First-principles data

[r²SCAN+U] La2NiGeO6 (space group #148): largest local moment = 1.69 μB, net magnetization = 0.00 T, energy of the lowest non-ferromagnetic order relative to the ferromagnetic state = -9 meV per magnetic atom
[r²SCAN] half-Heusler TiIrSb (space group F-43m): high-frequency dielectric constant ε∞ (r2SCAN) = 16.21
[r²SCAN] Zr4As5 (space group P63/mmc): total magnetic moment per atom = 0.0 Bohr magnetons per atom
[r²SCAN] TiMoTc2 (space group #225): B0 = 262 GPa
[r²SCAN] ZnGe2P2 (space group #141): atomic volume = 21 Å3/atom
[PBEsol] Be2Ga2Al4O11 (space group #15): ρ_calc = 4.32 g/cm3, energy relative to competing phases = 86 meV/atom
[r²SCAN+rVV10] Sc3RuBr4(001) (space group #62): surface formation energy = 0.2 J/m^2
[r²SCAN+rVV10] LaCd3PSe3 (space group #160): shear elastic modulus = 17 GPa, modulus of elasticity = 48 GPa
[HSEsol] K40Cu7AsO16Se8 (space group #42): total magnetic moment per atom = 0.0 Bohr magnetons per atom
[r²SCAN+rVV10] K2HfGeO5 (space group #63): energy relative to competing phases = -38 meV/atom
[r²SCAN] KTiON (space group #29): total magnetic moment per atom = 0.0 Bohr magnetons per atom
[r²SCAN+rVV10] Ba6Ti4O13(O2) (space group #129): ΔHf = -3.3 eV per atom
[r²SCAN] CsY2ThAs2Te2(0001) (space group #166): surface formation energy = 0.4 J/m^2
[r²SCAN] Ge5As4 (space group #62): atomic volume = 38 Å3/atom
[r²SCAN+rVV10] Cd3Be12PoTe14 (space group #44): atomic volume = 25 Å3/atom
[r²SCAN] CaW4Ru45Os6 (space group #156): atomic volume = 14 Å3/atom